Computed values

At the revPBE level, orthorhombic platinum cadmium tin antimonide (Pt$_3$Cd$_3$SnSb) (space group Pmm2) (remark: doubtful: it includes the strain energy of another functional's geometry) shows a formation energy per atom of -0.18 eV/atom.

According to MACE-MPA-0 (machine-learned potential), tetragonal ruthenium nickel silicide (Ru$_4$NiSi$_{10}$) (space group I4/m) has a formation energy per atom of -0.40 eV/atom.

According to revPBE, hexagonal Mo-Ga compound Mo$_2$Ga (space group P6$_3$/mmc) has a formation energy per atom of 0.10 eV/atom.

At the PBE level, rhombohedral hafnium zirconium selenide (HfZrSe$_4$) (space group R-3m) shows a formation energy per atom of -1.04 eV/atom.